| crystal | space group | case | theory | remark | surface energy σ [J m⁻²] |
|---|---|---|---|---|---|
| Sr7Sn23Sb2O32(001) surface | #1 | - | r2SCAN | - | 0.4 |
| Ni5Be4Si2(011) surface | #71 | without spin polarization | LDA | - | 2.4 |
| La4GeN2(111) surface | #63 | - | r2SCAN | - | 0.7 |
| H2SiCO(001) surface | #24 | - | r2SCAN+rVV10 | - | 1.6 |
| Ti4Ge3 | I-43d | (310) surface | PBEsol | - | 1.9 |
| Ti2Fe4BeAl(112) surface | #123 | - | r2SCAN | - | 1.9 |
| BaMgHfSe4(100) surface | #62 | - | r2SCAN | - | 0.6 |
| LiCuGa2S4(102) surface | #121 | - | r2SCAN | - | 0.6 |
| AgScHfSe2S2(110) surface | #91 | - | r2SCAN | - | 0.5 |
| Ca2NiHfO6(11-2) surface | #14 | without spin polarization | r2SCAN | - | 1.6 |
| TiIrGe(111) surface | #216 | - | r2SCAN | - | 1.5 |
| Hf4MnOs2Ir | P4/mmm | (113) surface, no spin | r2SCAN | - | 2.8 |
| KNb2O5(010) surface | #63 | - | r2SCAN | - | 0.2 |
| CdAlBS4(121) surface | #82 | - | r2SCAN+rVV10 | - | 0.7 |
| Sc5Zr5N4(10-12) surface | #164 | - | PBEsol | - | 1.7 |
| Ba2PdH4(112) surface | #62 | - | r2SCAN+rVV10 | - | 0.7 |
| GdGa18B5N24(132) surface | #1 | - | r2SCAN | may be polar | 1.6 |
| Bi2O2S | Pnnm | (031) surface | r2SCAN+rVV10 | - | 0.7 |
| LuHf2ZrN5(132) surface | #63 | - | r2SCAN | - | 1.9 |
| TiFe4Co4(211) surface | #139 | - | r2SCAN | - | 2.7 |
| ReZn5Al(011) surface | #71 | - | r2SCAN | - | 1.1 |
| Cd15PbGe8Si8P32(011) surface | #1 | - | r2SCAN | - | 0.7 |
| YIrCuIn(311) surface | #216 | - | r2SCAN | perhaps lowered by a distortion | 1.2 |
| Nb5GaGe3(10-12) surface | #193 | - | r2SCAN | - | 1.9 |
| Lu2NiSi6 | C2/m | (221) surface, no spin | r2SCAN | - | 1.5 |
| BaZnOS | Cmcm | (011) surface | r2SCAN | - | 0.6 |
| FrLuO2(10-14) surface | #166 | - | r2SCAN+rVV10 | - | 0.4 |
| MgRhSb | Pnma | (112) surface | r2SCAN+rVV10 | - | 1.1 |
| LaYCu2O2Se2(101) surface | #99 | - | r2SCAN | - | 0.8 |
| Mg3GeTe | R-3m | (0001) surface | r2SCAN+rVV10 | - | 0.1 |
| BaSrSn2Se4(100) surface | #3 | - | r2SCAN+rVV10 | - | 0.3 |
| CoGaS3 | P321 | (0001) surface, no spin | r2SCAN+rVV10 | - | 0.1 |